{"compound": "CoSi₂ film grown by thermal ALD from sequential CoCl₂ and SiH₂Cl₂ exposures, in that order, on Si-terminated CoSi₂(111)", "system": "doses: 10 Pa for 2 s then 100 Pa for 10 s, with 5 s purges", "method": "a mean-field microkinetic model on RPBE//rev-vdW-DF2 (worse than guessing on published processes)", "remark": "this model missed its lab check; growth from the precursor alone may be false; some by-products' volatility is assumed; saturation is unsure, as dense layers rebuild the surface; no growth of CoSi2; that may be false, as this functional puts deposition too far uphill; not yet steady", "net GPC (Co, 100 °C) [atoms/nm²]": 0.00, "net GPC (Si, 100 °C) [atoms/nm²]": 0.00}
{"compound": "thermal ALD of CoSi on Co/Si-terminated CoSi(100) from CoCp(CO)2, then SiHCl3, then H2", "system": "doses: 10 Pa for 2 s then 100 Pa for 10 s then 100 Pa for 10 s, with 5 s purges", "method": "a mean-field microkinetic model on optB88-vdW//rev-vdW-DF2 (worse than guessing on published processes)", "remark": "this model missed its lab check; growth from the precursor alone may be false; the model has no sink for the precursor's carbon, so any that stays limits growth; some by-products' volatility is assumed; no growth of CoSi, with solid C favoured; that may be false, as this functional puts deposition too far uphill", "net GPC (Co, 100 °C) [atoms/nm²]": 0.00, "net GPC (Si, 100 °C) [atoms/nm²]": 0.00, "net GPC (Co, 200 °C) [atoms/nm²]": 0.00, "net GPC (Si, 200 °C) [atoms/nm²]": 0.00}